Crystal	Space group	Method	Remark	ΔE_mix vs. P-43m Nb2Cd3P4 and P-43m Nb2Cd3Sb4 [meV atom⁻¹]
orthorhombic Nb2Cd3Sb2P2	Cmm2	LAK	doubtful: it includes the strain energy of another functional's geometry	-13.62